First-principles data

Compound & Case & Functional & Remark & Result \\
\hline
(101) surface of α-cristobalite SiO2 with 4.9 Q³ silanols/nm² & band of the Si-O stretch of OH bonded to Si and Sn (one mode per cell) at the reacting site before the step Sn-O-H* + HfCl4 → Sn-O-HfCl3* + HCl (earlier: SnCl4 binds at O-H and loses Cl as HCl, then H2O replaces the grafted group's Cl with OH, releasing HCl (three times)), 1.6 nm² cell & rev-vdW-DF2 & such values missed their lab check in r2SCAN+rVV10 & ν̃_harm 798 cm-1 \\
Si(100)-(2×1), with one H on each dimer atom & band of the bend of CH bonded to two C and Ru (the 4th highest in wavenumber of 5 such; 4 modes per cell) at the reacting site after the step Si-H* + Ru(EtCp)(dmpd) → Si-Ru(EtCp)* + Hdmpd (dmpd = 2,4-dimethylpentadienyl), 1.2 nm² cell & rev-vdW-DF2 & the product may have lower forms & intensity-weighted average harmonic wavenumber 845 cm-1 \\